Computed values

Calculations on an O atom (neighbours Ga at 1.88 Å (which has 3 O), Ga at 1.97 Å (5 O), Ga at 2.03 Å (4 O); 2.02 Å from the defect) at an O vacancy holding one H (charge 0; as H on metal; the missing O was bonded to 3 Ga; nearest metals Ga at 1.8 Å, Ga at 1.8 Å, Ga at 1.9 Å, Ga at 3.1 Å and Ga at 3.7 Å) in Ga2O3 in the amorphous state with HSE06 on r2SCAN geometries (remark: a learned potential made the glass; this form is never the stable one in HSE06) yield an integrated s spin density within the atom's PAW sphere of 0.006 electrons and a p contribution to the atom's net spin in its projector augmented-wave (PAW) sphere of 0.039 electrons.

With r²SCAN, we obtain for a Zn atom (neighbours O at 1.90, 1.95, 2.03 and 2.30 Å; H at 1.76 Å; nearest metal Ga at 2.90 Å; 1.76 Å from the defect) at interstitial H (charge 0; as H on metal; nearest metals Zn at 1.8 Å, In at 2.7 Å, In at 3.0 Å, Zn at 3.4 Å and Zn at 3.5 Å) in amorphous InGaZnO4 with a low mass density of 5.24 g cm⁻³ (remark: a learned potential made the glass; this form is never the stable one in HSE06) an integrated s spin density within the atom's PAW sphere of -0.007 electrons, a p contribution to the atom's net spin in its projector augmented-wave (PAW) sphere of 0.030 electrons and a d spin density integrated over the atom's PAW sphere of 0.070 electrons.

Calculations on a Ga atom (neighbours O at 1.79, 1.79 and 1.83 Å; nearest metal Ga at 2.73 Å; 1.98 Å from the defect) at an O vacancy holding one H (charge 0; as H on metal; the missing O was bonded to 2 Ga and 1 Zn; nearest metals Ga at 1.8 Å, Ga at 2.0 Å, Zn at 2.4 Å, Ga at 3.1 Å and Ga at 3.1 Å) in a-GaZnO (Ga:Zn = 5:1) with LAK on r2SCAN geometries (remark: a learned potential made the glass; this form is never the stable one in HSE06) yield an integrated s spin density within the atom's PAW sphere of 0.028 electrons, a p contribution to the atom's net spin in its projector augmented-wave (PAW) sphere of 0.076 electrons and a d spin density integrated over the atom's PAW sphere of 0.020 electrons.

Calculations on an In atom (neighbours O at 2.06, 2.09, 2.16, 2.22 and 2.28 Å; nearest metal Zn at 3.01 Å; 4.7 Å from the defect) at an O vacancy (charge +1; the missing O was bonded to 2 Ga and 1 Zn; nearest metals Ga at 1.9 Å, Zn at 2.0 Å, Ga at 2.2 Å, Ga at 3.7 Å and Zn at 3.9 Å) in a-InGaZnO (In:Ga:Zn = 1:3:2) with LAK on r2SCAN geometries (remark: a learned potential made the glass; this form is never the stable one in HSE06) yield an integrated s spin density within the atom's PAW sphere of 0.001 electrons, a p contribution to the atom's net spin in its projector augmented-wave (PAW) sphere of 0.001 electrons and a d spin density integrated over the atom's PAW sphere of 0.001 electrons.